At the DFT-r2SCAN level, fcc neptunium dihydride shows a colour CIELAB (L*) of 68, a colour CIELAB (a*) of 2, a colour CIELAB (b*) of 4 and a colour CIELAB (C*) of 5.
At the r²SCAN+rVV10 level, hexagonal AgBaAs (space group P-6m2) shows a colour CIELAB (L*) of 75, a colour CIELAB (a*) of -9, a colour CIELAB (b*) of 12 and a colour CIELAB (C*) of 15.
At the r²SCAN+rVV10 level, monoclinic ZrYSr2As4 (space group P2/m) shows a colour CIELAB (L*) of 66, a colour CIELAB (a*) of -5, a colour CIELAB (b*) of 11 and a colour CIELAB (C*) of 12.
At the DFT-r2SCAN level, tetragonal Au4RuSc5 (space group P4/mmm) shows a colour CIELAB (L*) of 70, a colour CIELAB (a*) of 3, a colour CIELAB (b*) of 8 and a colour CIELAB (C*) of 8.
According to DFT-r2SCAN, orthorhombic Zn5CuRh6 (space group Immm) has a colour CIELAB (L*) of 76, a colour CIELAB (a*) of 0.00, a colour CIELAB (b*) of -4 and a colour CIELAB (C*) of 4.
According to DFT-r2SCAN, monoclinic Zn2Au5Sr5 (space group C2/m) has a colour CIELAB (L*) of 78, a colour CIELAB (a*) of 3, a colour CIELAB (b*) of 1 and a colour CIELAB (C*) of 3.
At the DFT-r2SCAN level, Pd3Ag3Au2 (space group Pmmm) shows a colour CIELAB (L*) of 80, a colour CIELAB (a*) of 1, a colour CIELAB (b*) of 6 and a colour CIELAB (C*) of 6.
According to DFT-r2SCAN, LaYZnIn (space group F-43m) has a colour CIELAB (L*) of 80, a colour CIELAB (a*) of 0.00, a colour CIELAB (b*) of -1 and a colour CIELAB (C*) of 1.
At the DFT-r2SCAN level, tetragonal Sn4AuIr (space group P4/mmm) shows a colour CIELAB (L*) of 81, a colour CIELAB (a*) of -3, a colour CIELAB (b*) of 7 and a colour CIELAB (C*) of 8.
According to r²SCAN+rVV10, rhombohedral LiO8 (space group R-3m) has a colour CIELAB (L*) of 33, a colour CIELAB (a*) of -3, a colour CIELAB (b*) of -17 and a colour CIELAB (C*) of 17.
According to DFT-r2SCAN, rhombohedral Pt9Ca2Sr (space group R-3m) has a colour CIELAB (L*) of 84, a colour CIELAB (a*) of -2, a colour CIELAB (b*) of 6 and a colour CIELAB (C*) of 6.
According to DFT-r2SCAN, tetragonal Pt4PdNi4 (space group I4/mmm) has a colour CIELAB (L*) of 87, a colour CIELAB (a*) of -1, a colour CIELAB (b*) of 5 and a colour CIELAB (C*) of 5.
According to DFT-r2SCAN, La2RhPd3Si4 (space group P-4m2) has a colour CIELAB (L*) of 74, a colour CIELAB (a*) of 5, a colour CIELAB (b*) of 1 and a colour CIELAB (C*) of 5.
At the DFT-r2SCAN level, hexagonal Bi2IrZr3Hf3 (space group P-62m) shows a colour CIELAB (L*) of 78, a colour CIELAB (a*) of -1, a colour CIELAB (b*) of 6 and a colour CIELAB (C*) of 6.
At the DFT-r2SCAN level, tetragonal Al3AuY4 (space group P4/mmm) shows a colour CIELAB (L*) of 81, a colour CIELAB (a*) of 1, a colour CIELAB (b*) of 4 and a colour CIELAB (C*) of 4.
According to DFT-r2SCAN, hexagonal Ag3Ca3Sb2As (space group P-62m) has a colour CIELAB (L*) of 73, a colour CIELAB (a*) of -5, a colour CIELAB (b*) of -3 and a colour CIELAB (C*) of 6.